Computed values

When a neutral N vacancy in HfZrCN (space group R3m) (calculated in a cell of 28 atoms) is calculated with DFT (PBEsol), the density of states within about 0.4 eV of the Fermi energy is 0.232 states/eV per atom.